Computed values

When a Zn atom (neighbours O at 1.94, 1.96 and 2.07 Å; H at 1.62 Å; nearest metal Zn at 2.67 Å; 1.62 Å from the defect) at interstitial H (charge -1; as H on metal; nearest metals Zn at 1.6 Å, Zn at 1.7 Å, Ga at 2.7 Å, In at 2.9 Å and In at 3.3 Å) in melt-quenched amorphous InGaZnO₄ (quench rate 3 K/ps) is calculated with r²SCAN (remark: such values missed their lab check; a learned potential made the glass; usually not the lowest form at this charge), the nuclear quadrupole coupling constant C_Q of ⁶⁷Zn is 26.6 MHz and the η (EFG) is 0.82.